Computed values

When the reaction Ru(tmm)(CO)3 → C7H5O3Ru* + H* (by C-H scission, on the surface's metal atoms; Ru(tmm)(CO)3 = tricarbonyl(trimethylenemethane)ruthenium) at a full inhibitor layer of (dimethylamino)trimethylsilane (bound by SiMe3(NMe2) → SiC3H9* + C2H6N*; 1.1 per nm²) on Ru(0001), with a quarter layer of O in hcp hollows (2×2) (1.76 nm² cell, gas at 10 Pa) is calculated with transition-state theory on optB88-vdW//r2SCAN+rVV10 (remark: not checked against measurements; no path to this product was searched; the inhibitors move aside, over an unknown barrier; with estimated vibrations), the log10 kr (reverse reaction, kr in s⁻¹) at 250 °C is 8.5.

We ran transition-state theory on HSE06-D3(BJ)//r2SCAN+rVV10 on the reaction MoCl5 → MoCl4* + Cl* at a full inhibitor layer of butanal (bound by butanal + H* → C4H9O*; 3.0 per nm²), less one molecule per cell, on hydroxylated ZrO2(-111) in the monoclinic phase, with 4.5 bridging OH/nm² (A = 1.33 nm², P = 10 Pa) (remark: not checked against measurements; an unconfirmed saddle; in the adsorbed product the ligand only bridges to the surface; other bonds change too; the true top may be higher; with estimated vibrations) and found that its log10 kr (reverse reaction, kr in s⁻¹) at 400 °C is 7.8.

When the reaction C6H15OSi* + H2O → C6H16OSi + OH* at a full inhibitor layer of butyl(dimethylamino)dimethylsilane (bound by SiMe2(nBu)(NMe2) + H* → SiC6H15* + C2H7N; 2.5 per nm²) on amorphous HfO2 with 6.7 OH/nm² (A = 1.19 nm², P = 10 Pa) is calculated with transition-state theory on optB88-vdW//r2SCAN+rVV10 (remark: r2SCAN+rVV10 missed its lab check on layers' densities and losses; crowded by its periodic images; one patch of a glass that a learned potential made; other bonds change too), the log10 kr (reverse reaction, kr in s⁻¹) at 250 °C is 11.8.

When the reaction O-H* + Mn(iPr-amd)2 → O-Mn(iPr-amd)* + HiPr-amd (Mn(iPr-amd)2 = bis(N,N'-diisopropylacetamidinato)manganese) at a full inhibitor layer of (dimethylamino)trimethylsilane (bound by SiMe3(NMe2) + H* → SiC3H9* + C2H7N; 2.8 per nm²), less one molecule per cell, on amorphous SiO2 with 4.1 OH per nm² (1.45 nm² cell, gas at 10 Pa) is calculated with transition-state theory on ωB97M-V//r2SCAN+rVV10 (remark: not checked against measurements; one patch of a glass that a learned potential made; the slab has a lower form; with estimated vibrations), the log10 kr (reverse reaction, kr in s⁻¹) at 250 °C is 3.9, the log10[k_des(product) (s⁻¹)] at 250 °C is 10.8 and the log10 γ (γ = reaction probability per collision) at 250 °C is -4.9.

When the reaction [C4H9O3P]H* + Ru(EtCp)2 → [C4H9O3P]Ru(EtCp)* + EtCpH (Ru(EtCp)2 = bis(ethylcyclopentadienyl)ruthenium) at a full inhibitor layer of butylphosphonic acid (bound by BuPO3H2 + OH* → PC4H10O3* + H2O; 3.4 per nm²) on a-MoO3 surface (4.1 OH nm⁻²) representing the native oxide of molybdenum (A = 1.46 nm², P = 10 Pa) is calculated with transition-state theory on rev-vdW-DF2//r2SCAN+rVV10 (remark: not checked against measurements; a structure isn't fully relaxed; its electronic state is in doubt; may be too low, as electrons probably enter the slab's coarsely sampled conduction band; one patch of a glass that a learned potential made; with estimated vibrations), the log10 kr (reverse reaction, kr in s⁻¹) at 250 °C is 3.6, the Arrhenius activation energy for desorption of the gaseous product at 250 °C is 1.44 eV and the log10[k_des(product) (s⁻¹)] at 250 °C is 4.4.

When the reaction MoO2Cl2 → MoO2Cl* + Cl* at a full inhibitor layer of aniline (bound by aniline + OH* → C6H6N* + H2O; 3.6 per nm²), less one molecule per cell, on native oxide of Co metal (wurtzite CoO(0001) model, 5.7 bridging OH groups per nm²) (A = 1.40 nm², P = 10 Pa) is calculated with transition-state theory on optB88-vdW//r2SCAN+rVV10 (remark: not checked against measurements; from a constrained structure, not a true saddle; its electronic state is in doubt; other bonds change too; the constraint may raise the top; this method nearly closes the oxide's gap; with estimated vibrations), the log10 kr (reverse reaction, kr in s⁻¹) at 400 °C is 4.9.

When the reaction O-H* + Mo(cht)(CO)3 → O-Mo(CO)3(cht·H)* (Mo(cht)(CO)3 = tricarbonyl(cycloheptatriene)molybdenum) on TiN(111), with a full layer of O in the places of the next N, and H on one O in three (0.93 nm² cell, gas at 10 Pa) is calculated with transition-state theory on optB88-vdW//r2SCAN+rVV10 (remark: r2SCAN+rVV10 missed its lab check on sticking probabilities; a higher saddle may lie on the way; a lower path may exist; a structure isn't fully relaxed; crowded by its periodic images), the log10 kr (reverse reaction, kr in s⁻¹) at 250 °C is 4.8.

We ran transition-state theory on optB88-vdW//r2SCAN+rVV10 on the reaction Ru(acac)2(CO)2 → C12H13O6Ru* + H* (by C-H scission; Ru(acac)2(CO)2 = bis(acetylacetonato)dicarbonylruthenium) on bare Co(0001) (1.47 nm² cell, gas at 10 Pa) (remark: r2SCAN+rVV10 missed its lab check on sticking probabilities; a higher saddle may lie on the way; an unconfirmed saddle; from a constrained structure, not a true saddle) and found that its log10 kr (reverse reaction, kr in s⁻¹) at 250 °C is 5.6 and its log10 γ (γ = reaction probability per collision) at 250 °C is 0.0.

We ran transition-state theory on optB88-vdW//r2SCAN+rVV10 on the reaction Hf(NMe2)4 → C8H23HfN4* + H* (by C-H scission; Hf(NMe2)4 = tetrakis(dimethylamido)hafnium) at a full inhibitor layer of 1,3-diisopropylimidazol-2-ylidene (bound by IiPr → IiPr*; 1.3 per nm²), less one molecule per cell, on pristine Cu(111) (A = 1.48 nm², P = 10 Pa) (remark: not checked against measurements; an unconfirmed saddle; no path to this product was searched; with estimated vibrations) and found that its log10 kr (reverse reaction, kr in s⁻¹) at 250 °C is 10.8.

When the reaction [C2H3O2]* + Hf(NMe2)4 → NMe2* + [C2H3O2]Hf(NMe2)3* (Hf(NMe2)4 = tetrakis(dimethylamido)hafnium) at a full inhibitor layer of acetic acid (bound by AcOH → C2H3O2* + H*; 3.2 per nm²) on clean TiSi2(001) with the C54 structure (A = 1.57 nm², P = 10 Pa) is calculated with transition-state theory on r2SCAN+rVV10 (remark: not checked against measurements; from a constrained structure, not a true saddle; the slab has a lower form; with estimated vibrations), the log10 kr (reverse reaction, kr in s⁻¹) at 250 °C is 11.7.

We ran transition-state theory on rev-vdW-DF2//r2SCAN+rVV10 on the reaction O-H* + MoO2(acac)2 → O-MoO2(acac)* + Hacac (MoO2(acac)2 = bis(acetylacetonato)dioxomolybdenum) at a full inhibitor layer of (dimethylamino)trimethylsilane (bound by SiMe3(NMe2) + H* → SiC3H9* + C2H7N; 2.7 per nm²), less one molecule per cell, on amorphous Al2O3 with 7.2 OH/nm² (A = 1.11 nm², P = 10 Pa) (remark: not checked against measurements; one patch of a glass that a learned potential made; the slab has a lower form; with estimated vibrations) and found that its log10 kr (reverse reaction, kr in s⁻¹) at 250 °C is 1.1, its Arrhenius activation energy for desorption of the gaseous product at 250 °C is 0.63 eV, its log10[k_des(product) (s⁻¹)] at 250 °C is 11.9 and its log10 γ (γ = reaction probability per collision) at 250 °C is -4.7.

When the reaction Ru(tmm)(CO)3 → Ru(tmm)(CO)2* + CO* (Ru(tmm)(CO)3 = tricarbonyl(trimethylenemethane)ruthenium) on (2×1)-O/W(110) with 1/2 ML of O at 3-fold sites (A = 1.13 nm², P = 10 Pa) is calculated with transition-state theory on r2SCAN+rVV10 (remark: this method missed its lab check on sticking probabilities; a lower path may exist; a lower, reacted state exists; the saddle may be that of another motion), the log10 kr (reverse reaction, kr in s⁻¹) at 250 °C is 7.6.

We ran transition-state theory on r2SCAN+rVV10 on the reaction MoO2Cl2 → MoO2Cl* + Cl* at a full inhibitor layer of butanethiol (bound by BuSH → C4H9S* + ½ H2; 7.0 per nm²) on pristine Rh(111) (A = 0.99 nm², P = 10 Pa) (remark: not checked against measurements; a product has no bond to the surface, and might desorb; an inhibitor lifts off the surface, over an unknown barrier; an unconfirmed saddle; includes a rearrangement of the surface; r2SCAN+rVV10's magnetism here may be an artefact; the inhibitors move aside, over an unknown barrier; with estimated vibrations) and found that its log10 kr (reverse reaction, kr in s⁻¹) at 400 °C is 4.6.

We ran transition-state theory on rev-vdW-DF2//r2SCAN+rVV10 on the reaction [C4H9S]* + MoO2Cl2 → Cl* + [C4H9S]MoO2Cl at a full inhibitor layer of butanethiol (bound by BuSH + OH* → C4H9S* + H2O; 5.8 per nm²) on hydroxylated hexagonal La2O3(0001) slab with a surface OH concentration of 10.0 nm⁻² (A = 1.20 nm², P = 10 Pa) (remark: not checked against measurements; from a constrained structure, not a true saddle; in the adsorbed product the ligand only bridges to the surface; other bonds change too; the constraint may raise the top; the slab has a lower form; the surface has many forms, and lower ones may exist; with estimated vibrations) and found that its log10 kr (reverse reaction, kr in s⁻¹) at 400 °C is 10.1.

We ran transition-state theory on rev-vdW-DF2//r2SCAN+rVV10 on the reaction C6H13S* → C6H13* + S* at a full inhibitor layer of hexanethiol (bound by HexSH → C6H13S* + ½ H2; 5.9 per nm²) on pristine Mo(110) (supercell area of 1.54 nm²) (remark: r2SCAN+rVV10 missed its lab check on layers' densities and losses; the products may lie far above their lowest places; with estimated vibrations) and found that its log10 kr (reverse reaction, kr in s⁻¹) at 250 °C is 7.5.

We ran transition-state theory on r2SCAN+rVV10 on the reaction [C2H3O2]* + MoO2Cl2 → Cl* + [C2H3O2]MoO2Cl* at a full inhibitor layer of acetic acid (bound by AcOH → C2H3O2* + ½ H2; 5.2 per nm²) on bare cubic TaN(100), distorted (1.54 nm² cell, gas at 10 Pa) (remark: not checked against measurements; an unconfirmed saddle; in the adsorbed product the ligand only bridges to the surface; its electronic state is in doubt; the ideal slab's distortion is peculiar to this cell; with estimated vibrations) and found that its log10 kr (reverse reaction, kr in s⁻¹) at 400 °C is 8.1.

When the reaction [C2H5S2]* + Ru(tmm)(CO)3 → [C2H5S2]Ru(tmm)(CO)2* + CO (Ru(tmm)(CO)3 = tricarbonyl(trimethylenemethane)ruthenium) at a full inhibitor layer of 1,2-ethanedithiol (bound by ethanedithiol + NH2* → C2H5S2* + NH3; 3.4 per nm²) on amorphous Si3N4 with 4.3 NH2 and 4.3 NH per nm² (1.16 nm² cell, gas at 10 Pa) is calculated with transition-state theory on optB88-vdW//r2SCAN+rVV10 (remark: not checked against measurements; an unconfirmed saddle; its edge-sharing tetrahedra may be unusually reactive; one patch of a glass that a learned potential made; the reference layer relaxed to a lower form; the slab has a lower form; with estimated vibrations), the log10 kr (reverse reaction, kr in s⁻¹) at 250 °C is 3.7 and the log10 γ (γ = reaction probability per collision) at 250 °C is -13.6.

When the reaction Ru(EtCp)* + H2 → RuH* + EtCpH on amorphous WO3 with 4.1 OH per nm² (a model of tungsten's native oxide), carrying the product of O-H* + Ru(EtCp)(NC4H4) → O-Ru(EtCp)* + pyrrole (A = 1.46 nm², P = 10 Pa) is calculated with transition-state theory on r2SCAN+rVV10 (remark: not checked against measurements; a lower path may exist; one patch of a glass that a learned potential made; the reference surface relaxed to a lower form; with estimated vibrations), the log10 kr (reverse reaction, kr in s⁻¹) at 250 °C is 7.7.